Calculated properties

gaseous BH2(AsH3) (name: (arsine)dihydridoboron) was studied in G0W0@ωB97X-D3(BJ)//ωB97X-D3(BJ) (remark: not checked against measurements), where its binding energy of occupied level 7 (counted from the highest, with levels of like energy grouped) equals 16.1 eV, its binding energy of occupied level 8 (counted from the highest, with levels of like energy grouped) equals 16.7 eV and its binding energy of occupied level 9 (counted from the highest, with levels of like energy grouped) equals 22.1 eV. Within G0W0@ωB97X-D3(BJ)//ωB97X-D3(BJ), gaseous GaHBr (name: bromohydridogallium) (remark: not checked against measurements) is found to have a binding energy of occupied level 7 (counted from the highest, with levels of like energy grouped) of 15.3 eV, a binding energy of occupied level 8 (counted from the highest, with levels of like energy grouped) of 23.8 eV, a binding energy of occupied level 9 (counted from the highest, with levels of like energy grouped) of 27.2 eV and a binding energy of occupied level 10 (counted from the highest, with levels of like energy grouped) of 27.2 eV.